Computed values

With r²SCAN's bands fitted to HSE06's (with spin-orbit coupling), we obtain for monoclinic Hg₂As₃P (space group C2, No. 5) a band gap of the bands used, in HSE06 with spin-orbit coupling of 0.60 eV.
With DFT (r2SCAN), we obtain for the rhombohedral CaY₄ReIr₂AlH₂₄(101̄7) surface (space group R3m, No. 160) (remark: may be polar) a surface energy of 0.77 J/m².
With DFT (r2SCAN), we obtain for tetragonal BaPb₁₄Ti₁₆SnO₄₈ (space group P4mm, No. 99) a density of 7.33 g/cm³, an energy above competing phases of 11 meV/atom and a cohesive energy of 5.79 eV/atom.
Calculations on tetragonal V₆W₃Zn (space group P4/mmm, No. 123) with DFT (r2SCAN) yield a shear modulus of 55 GPa and a Young's modulus of 151 GPa.
Calculations on ZnGeN2 (space group I-42d) (temperature: 300, bands: hse06, carriers: holes, doping: 19) with AMSET (r²SCAN's bands fitted to HSE06's, with spin-orbit coupling) yield a mobility of holes at 300 K by AMSET of 134 cm²/(V s), a mobility of holes at 300 K by AMSET along the second-best axis of 108 cm²/(V s), a share of polar phonons in the pure crystal's scattering of holes at 300 K of 87 %, a rate at which polar phonons scatter holes in the pure crystal at 300 K of 13.4 per ps, a mobility with 10¹⁹ holes per cm³ at 300 K by AMSET of 49 cm²/(V s) and a conductivity with 10¹⁹ holes per cm³ at 300 K by AMSET of 79 S/cm.
With DFT (r2SCAN), we obtain for hexagonal BaZnGa (space group P6/mmm, No. 191) a bulk modulus of 37 GPa.
Calculations on cubic GaAl₃N₄ (space group P4̄3m, No. 215) (temperature: 300) with Boltzmann equation in r²SCAN yield a mean lattice thermal conductivity at 300 K by the Boltzmann equation in r2SCAN of 123.26 W/(m K), a lattice thermal conductivity in r2SCAN at 300 K in the worst direction of 123.3 W/(m K), a ratio of the best direction's lattice thermal conductivity to the worst's at 300 K by the Boltzmann equation in r2SCAN of 1.00, a mean width of the phonons, as a share of their frequency, at 300 K by the Boltzmann equation in r2SCAN of 0.25 % and a share of the lattice thermal conductivity that is tunnelling between modes at 300 K by the Boltzmann equation in r2SCAN of 0.75 %.
Calculations on orthorhombic CsAsOF₂ (space group P2₁2₁2₁, No. 19) (temperature: 300) with DFT (r2SCAN) yield a lattice thermal conductivity in its best direction at 300 K by the Boltzmann equation in r2SCAN of 1.08 W/(m K), a mean lattice thermal conductivity with one isotope of each element at 300 K by the Boltzmann equation in r2SCAN of 0.81 W/(m K), a share of the heat-carrying phonons' scattering that is by four-phonon collisions at 300 K by the Boltzmann equation in r2SCAN of 17.8 %, a free path beyond which half of the heat is carried at 300 K by the Boltzmann equation in r2SCAN of 2.9 nm, a lattice thermal conductivity along a at 300 K by the Boltzmann equation in r2SCAN of 0.45 W/(m K) and a lattice thermal conductivity along b at 300 K by the Boltzmann equation in r2SCAN of 1.08 W/(m K).
Calculations on monoclinic LiCa₄GaAs₄ (space group Cm, No. 8) with DFT (r2SCAN) yield a bulk modulus of 46 GPa.
With hybrid DFT (HSE06), we obtain for monoclinic CuAlSi₂P₄ (space group Pc, No. 7) a calculated band gap of 1.86 eV.
With DFT (r2SCAN), we obtain for Ta6AlSn (space group Pm-3) a magnetic moment of 0.00 μB per atom.
With r²SCAN+rVV10, we obtain for trigonal Bi₂PdGeSb₂O₁₂ (space group P312, No. 149) a magnetic moment of 0.00 μB per atom.
With DFT (r2SCAN), we obtain for orthorhombic ScAl₁₆N₁₇ (space group Cmc2₁, No. 36) a shear modulus of 123 GPa and a Young's modulus of 308 GPa.
Calculations on monoclinic Nb₂O₅ (space group C2, No. 5) with DFT (r2SCAN) yield a magnetic moment of 0.00 μB per atom.
Calculations on ZnAl2SnN4 (space group I-4) with DFT (r2SCAN) yield a volume of 11.8 Å³ per atom.
With perturbation theory (r²SCAN), we obtain for orthorhombic BaB₂Se₆ (space group Cmce, No. 64) (temperature: 300, bands: hse06, carriers: holes, doping: 19) an electronic permittivity, as AMSET was given it of 5.9.